First-principles data

formula; space group; system; functional; result
InAlPSb; Pmm2, no. 25; 1.5 GPa; HSE06; theoretical smallest direct gap 0.936 eV
Y4GaN5; C2/m, no. 12; -; r2SCAN; volume 13.7 Å³/atom